The H–Mg complex (H_i–Mg_Ti) in tetragonal SrTiO3 (charge -1, Cs symmetry, atom: the defect's H, with 1 O, 1 Mg and 2 Sr as neighbours) was studied in r2SCAN (remark: the perfect host has unstable modes in r2SCAN), where its H···A distance (A = nearest acceptor faced by O–H, here O) equals 1.85 Å, its D···A distance (O–H···O, nearest acceptor faced by the bond) equals 2.7 Å and its θ(O-H...O) to the closest acceptor in front of the O-H bond equals 145 degrees.
The H–vacancy complex (H_i–V_Ge) in quartz-type GeO2 (charge 0, C1 symmetry, atom: the defect's H, with 1 O as neighbours) was studied in r2SCAN, where its H···A distance (A = nearest acceptor faced by O–H, here O) equals 2.01 Å, its D···A distance (O–H···O, nearest acceptor faced by the bond) equals 2.68 Å and its θ(O-H...O) to the closest acceptor in front of the O-H bond equals 124 degrees.